DFT results

formula  symmetry  system  functional  remark  result
tetragonal PbTiO3  P4mm  interstitial Cr  DD-RSH-CAM  a lower state may be missing; less sure for a partly filled d or f shell; a less sure level; this method missed its lab check  transition level above valence band (+1/0) 3.36 eV; transition level below conduction band (+1/0) 0.52 eV
ZrO2  P42/nmc  W on Zr's site  G₀W₀@r2SCAN + r2SCAN relaxation energies  spin-orbit coupling matters here, and is left out; less sure for a partly filled d or f shell; the host's gap may be too narrow; not converged with the cell's size; not checked against measurements  transition level above valence band (+2/+1) 3.44 eV
ceria (CeO2)  Fm-3m  interstitial N  r2SCAN with HSE06 band edges  a lower state may be missing; r2SCAN misplaces the host's 4f levels; the host's gap may be too narrow  transition level above valence band (+3/+2) 1.06 eV; transition level below conduction band (+3/+2) 2.57 eV; transition level above valence band (+2/+1) 1.63 eV; transition level below conduction band (+2/+1) 2.00 eV; transition level above valence band (+1/-1) 2.26 eV; transition level below conduction band (+1/-1) 1.37 eV
cubic BAs  F-43m  interstitial Cr  r2SCAN with HSE06 band edges  a lower state may be missing; less sure for a partly filled d or f shell; a charge may not be stable  transition level above valence band (+2/+1) 0.11 eV; transition level below conduction band (+2/+1) 1.72 eV
a-In-Ga-O (In:Ga = 1:1) containing an O_i defect  -  site with a peroxide configuration at q = 0, O–Ga = 1.91 Å and O–In = 2.34 Å on one O, O–In = 2.13 and 2.28 Å on the other  DFT-r2SCAN  a learned potential made the glass; not checked against measurements, and a related check on crystals missed; one site in one model; includes a lasting rearrangement of the glass  transition level above valence band (0/-2) 0.71 eV
Cl adatom defect on a suspended 1T-HfSe₂ monolayer  -  -  dielectric-dependent range-separated hybrid r2SCAN  depends on the cell's size; one charge is never the lowest in HSE06 (negative U); such values missed their lab check  transition level above valence band (+1/0) 0.70 eV; transition level below conduction band (+1/0) 1.36 eV; transition level relative to the vacuum level (+1/0) -5.80 eV
InGaZnO₄  P2/m  Cr_{Ga}, ordered cation arrangement, net magnetization 2 μB (q = +1), 3 μB (q = 0)  DFT-HSE06  -  transition level above valence band (+1/0) 2.00 eV; transition level below conduction band (+1/0) 1.02 eV
A-La₂O₃  -  Hᵢ–Oᵢ complex, global-minimum configuration found for each charge state  DFT-r2SCAN  not checked against measurements  transition level above valence band (+1/-1) 1.07 eV; pressure coefficient of the transition level's height above the valence band (+1/-1) 14 meV/GPa; pressure coefficient of the transition level's depth below the conduction band (+1/-1) -12 meV/GPa
wurtzite AlN  -  C_{N}–V_{Al} complex, global-minimum configuration found for each charge state  DD-r2SCAN  the pair may not be bound; its two charges lie on unlike sites or axes; not checked against measurements  transition level above valence band (-2/-3) 3.58 eV; pressure coefficient of the transition level's height above the valence band (-2/-3) 19 meV/GPa; pressure coefficient of the transition level's depth below the conduction band (-2/-3) 24 meV/GPa
diamond cubic Si  -  N_{Si}–Cᵢ complex, global-minimum configuration found for each charge state  DFT-HSE06  -  transition level above valence band (+1/0) 0.42 eV; pressure coefficient of the transition level's height above the valence band (+1/0) -13 meV/GPa; pressure coefficient of the transition level's depth below the conduction band (+1/0) -5 meV/GPa
zinc blende BP  F-43m  Crᵢ  DFT-HSE06  a lower state may be missing; less sure for a partly filled d or f shell; this method missed its lab check  transition level above valence band (+1/0) 0.78 eV; transition level below conduction band (+1/0) 1.18 eV
ordered Hf₀.₅Zr₀.₅O₂  Pc  Pt_{Hf}, ordered phase of the alloy, minimum-energy defect configuration at each q  DFT-HSE06  not checked against measurements  transition level above valence band (+1/0) 1.04 eV; pressure coefficient of the transition level's height above the valence band (+1/0) -6 meV/GPa; pressure coefficient of the transition level's depth below the conduction band (+1/0) 16 meV/GPa
O_i in a-In-Ga-Zn-O (In:Ga:Zn = 2:1:2)  -  at a site where it rests at charge 0 as a peroxide ion, with O bonded to Ga at 1.88 Å, Zn at 2.01 Å, and O bonded to In at 2.12 Å, Zn at 2.16 Å, In at 2.50 Å  DFT-HSE06  a learned potential made the glass; not checked against measurements, and a related check on crystals missed; one site in one model  transition level above valence band (0/-2) 1.58 eV
N dopant at the O site of amorphous Ga-Zn-O with cation ratio Ga:Zn = 5:1  -  O site, originally CN = 3 with r(O–Ga) = 1.87, 1.93, 1.95 Å  DFT-HSE06  a learned potential made the glass; not checked against measurements, and a related check on crystals missed; one site in one model  transition level above valence band (+1/-1) 1.95 eV
corundum (Al₂O₃)  -  Ca_{Al}, global-minimum configuration found for each charge state  DFT-HSE06  not checked against measurements  transition level above valence band (0/-1) 0.99 eV; pressure coefficient of the transition level's height above the valence band (0/-1) -1 meV/GPa; pressure coefficient of the transition level's depth below the conduction band (0/-1) 52 meV/GPa
zinc blende AlSb  -  Mg_{Al}  r2SCAN+rVV10 with HSE06 band edges + a hydrogenic model with r2SCAN's band mass  spin-orbit coupling matters here, and is left out; this method missed its lab check  transition level above valence band (0/-1) 0.06 eV; transition level below conduction band (0/-1) 1.70 eV